At the r2SCAN meta-GGA level, H trapped at a vacancy of Si in Ni3Si (Pm-3m) (H next to 3 Ni, including the vacancy's formation, H taken from H2 gas, removed Si referred to the pure element) (remark: not checked against measurements) shows a heat of solution without zero-point correction of 3.24 eV and a heat of solution with zero-point correction of 3.30 eV.
At the LAK + Landauer transport level, Cl substituting for Ni at the (110) twin boundary in MnP-type NiSi (2.94 solute atoms per nm²) (remark: the same calculation in r2SCAN missed its lab check on pure metals' clean boundaries; the solute changed the boundary's structure) shows a solute-induced increase in specific grain boundary resistance of 0.8 fΩ m², an area-specific resistance of 1.99 fΩ m², an average reflection probability R of 54.4 % and a Landauer conductance per unit cross-sectional area of 0.2735 ×10¹⁵ S/m².
According to a collision-limit estimate on ωB97M-V//PBE0-D3(BJ), the gas-phase reaction Mo(OEt)6 → Mo(OEt)5 + OEt (remark: not checked against measurements) has a log10 of an upper bound on the high-pressure rate constant in s⁻¹ at 200 °C of -0.8, a log10 of an upper bound on the high-pressure rate constant in s⁻¹ at 300 °C of 3.0 and a log10 of an upper bound on the high-pressure rate constant in s⁻¹ at 400 °C of 5.7.
At the a collision-limit estimate on PBE0-D3(BJ) level, the gas-phase reaction PPhCl2 → PCl2 + Ph (remark: not checked against measurements) shows a log10 of an upper bound on the high-pressure rate constant in s⁻¹ at 200 °C of -16.3, a log10 of an upper bound on the high-pressure rate constant in s⁻¹ at 300 °C of -10.0 and a log10 of an upper bound on the high-pressure rate constant in s⁻¹ at 400 °C of -5.7.